* PtIrTa5Nb in Pmm2: vdW-DF-cx formation enthalpy -0.4 eV atom⁻¹
* In6AlSb7 in R3: BLYP (remark: doubtful: it includes the strain energy of another functional's geometry) formation enthalpy -0.2 eV atom⁻¹
* Zr3HfO8 in C2/m: r2SCAN meta-GGA (remark: doubtful: it includes the strain energy of another functional's geometry) formation enthalpy -3.7 eV atom⁻¹
* Al2Ta3Ti3C4 in P-3m1: DFT-LDA (remark: doubtful: it includes the strain energy of another functional's geometry) formation enthalpy -0.8 eV atom⁻¹
* Ir6NbGe6 in P6/mmm: MACE-MPA-0 (machine-learned potential) formation enthalpy -0.1 eV atom⁻¹
* TiIn2MgN4 in P-6m2: DFT-LDA (remark: doubtful: it includes the strain energy of another functional's geometry) formation enthalpy -0.7 eV atom⁻¹
* Hf3ZrSe8 in Amm2: r2SCAN meta-GGA (remark: doubtful: it includes the strain energy of another functional's geometry) formation enthalpy -1.2 eV atom⁻¹
* Ga2InSc2Lu2N7 in Imm2: GGA-PBEsol formation enthalpy -1.1 eV atom⁻¹
* Al4Ta3C6 in R-3m: PET-OMAD-S (machine-learned potential) formation enthalpy -0.3 eV atom⁻¹
* Bi2GaIn in P3m1: GGA-PBEsol (remark: doubtful: it includes the strain energy of another functional's geometry) formation enthalpy 0.1 eV atom⁻¹
* Cd7S5Se2 in I-4m2: PBE+D3 formation enthalpy -0.7 eV atom⁻¹
* PbPd2Y2 in P4/mbm: r2SCAN meta-GGA (remark: doubtful: it includes the strain energy of another functional's geometry) formation enthalpy -0.9 eV atom⁻¹
* Ga2In2SSe3 in P3m1: DFT-LDA formation enthalpy -0.5 eV atom⁻¹
* corundum V2O3 in R-3c: r2SCAN meta-GGA (remark: doubtful: it includes the strain energy of another functional's geometry) formation enthalpy -2.5 eV atom⁻¹; vs lab value: formation enthalpy = -296 kcal/mol (298 K)
* CO2 in I-4m2: DFT-LDA formation enthalpy -1.3 eV atom⁻¹
* AgInSn in Amm2: PET-OMat-S (machine-learned potential) (remark: doubtful: it relaxed to a cell whose proportions differ from the given one's by over 8%) formation enthalpy 0.0 eV atom⁻¹
* VMgNaF6 in P-31c: PBE+U formation enthalpy -3.4 eV atom⁻¹
* AlGa2ScN4 in P-42m: GGA-PBE formation enthalpy -0.9 eV atom⁻¹
* Sr2ScFeO5 in Ima2: PBE+U formation enthalpy -3.0 eV atom⁻¹
* Co4NiSi10 in R-3m: DFT-LDA (remark: doubtful: it includes the strain energy of another functional's geometry) formation enthalpy -0.6 eV atom⁻¹
* K2NiF4-type Ca2SiO4: GGA-PBE formation enthalpy -2.9 eV atom⁻¹; vs lab value: Ca2SiO4 (phase not stated): formation enthalpy = -2315.2 kJ/mol (298 K)
* SnMoS4 in P3m1: GGA-PBEsol (remark: doubtful: it includes the strain energy of another functional's geometry) formation enthalpy -0.5 eV atom⁻¹
* Y2Ca2CSb2 in P-6m2: GGA-PBE (remark: doubtful: it includes the strain energy of another functional's geometry) formation enthalpy -0.5 eV atom⁻¹
* SnFeN2 in P3m1: rev-vdW-DF2 formation enthalpy 0.2 eV atom⁻¹
* CoSb2 in Pa-3: PET-OMat-S (machine-learned potential) formation enthalpy 0.0 eV atom⁻¹; vs lab value: CoSb2 (P21/c): formation enthalpy = -13 kcal/mol, or -0.188 eV/atom (single crystal, 298 K)
* W2NbSi6 in C222: RPBE (remark: doubtful: it includes the strain energy of another functional's geometry) formation enthalpy -0.3 eV atom⁻¹
* cubic perovskite TiMgO3: SevenNet-l3i5 (machine-learned potential) formation enthalpy -2.5 eV atom⁻¹; vs lab value: TiMgO3 (R-3): formation enthalpy = -1571.1 kJ/mol (298 K)
* ZnMgSe2 in R-3m: GGA-PBEsol formation enthalpy -0.8 eV atom⁻¹
* SbFeO2F2 in C2/c: PBE+U formation enthalpy -2.2 eV atom⁻¹
* MoSnS2Se2 in Cm: rev-vdW-DF2 formation enthalpy -0.4 eV atom⁻¹
* Zr2SiGe in Pmmm: GGA-PBE formation enthalpy -0.6 eV atom⁻¹
* InBBi2 in R3m: r2SCAN meta-GGA formation enthalpy 0.6 eV atom⁻¹